We ran r2SCAN+rVV10 shifted to the HSE06 gap on C11H11ClN2O (P21) and found that its lowest photon energy with direct absorption coefficient α_dir ≥ 1 μm⁻¹ is 3.61 eV, its computed absorption onset relative to the band gap is 0.00 eV, its lowest photon energy with direct absorption coefficient α_dir ≥ 10 μm⁻¹ is 3.62 eV, its direct absorption coefficient at 589 nm is 0.00 per μm and its η_max of an ideal 0.5 μm thick solar cell (direct transitions only) is 0.8 %.